When Zn on Y's site in cubic Y2O3 (Ia-3) (charge +1, spin 1, on the Y site with 6 O at a mean 2.28 Å, about C2 symmetry, nucleus: Y with 6 O at 2.23 to 2.36 Å, 2.36 Å from the atom with the most spin, mean of 2 alike) is calculated with PBEsol on HSE06 geometries (remark: a lower, rearranged state exists; the isotropic part lacks core polarization), the ⁸⁹Y Fermi contact coupling a_iso is 1.91 MHz and the ⁸⁹Y dipolar hyperfine coupling constant T (A∥ = A_iso + 2T) is 0.13 MHz. We ran DD-PBE0 on HSE06 geometries on a pair made of an Y-on-Al substitution and an Y-on-Al substitution (YAl–YAl) in corundum (alumina) (charge +2, spin 1, about C1 symmetry, nucleus: Y with 9 O at 2.04 to 2.91 Å, part of the defect, 6.14 Å from the atom with the most spin) (remark: the isotropic part lacks core polarization) and found that its ⁸⁹Y Fermi contact coupling a_iso is 3.95 MHz and its ⁸⁹Y dipolar hyperfine coupling constant T (A∥ = A_iso + 2T) is -0.46 MHz.